Computed values

Crystal  Space group  Theory  Computed energy gap [eV]
AuK<sub>5</sub>Se<sub>2</sub>  I4/mcm, #140  HSE  0.00
Sn<sub>2</sub>TeSe<sub>3</sub>  R-3m, #166  HSE  0.22
ZnP<sub>6</sub>ON<sub>10</sub>  C2/m, #12  DD-r2SCANH with spin-orbit coupling  6.29
Cs2Rb2Ge4Ta2O15  C2  HSE  4.97
SnNaN  P3m1, #156  r2SCAN+rVV10  1.49
Al<sub>6</sub>Sc<sub>4</sub>MgO<sub>16</sub>  P2/c, #13  HSE  5.87
magnesium diarsenate  P2<sub>1</sub>/c, #14  an optimally tuned hybrid with spin-orbit coupling  6.51
Sn<sub>3</sub>Ru<sub>8</sub>Ti<sub>5</sub>  Pm-3m, #221  r2SCAN+rVV10  0.38